Calculated properties

| Crystal | Case | Method | Result |
|---|---|---|---|
| rutile magnesium fluoride | fluorine self-interstitial | hybrid DFT (HSE06) | (+/0) thermodynamic transition level above the valence band edge 0.64 eV; donor ionization energy (+/0) 8.83 eV; acceptor ionization energy (0/-) 3.10 eV; (0/-) thermodynamic transition level below the conduction band edge 6.37 eV |
| α-alumina | gallium replacing aluminum neighboring zirconium replacing aluminum | DFT (r2SCAN) | (+/-) thermodynamic transition level above the valence band edge 5.27 eV |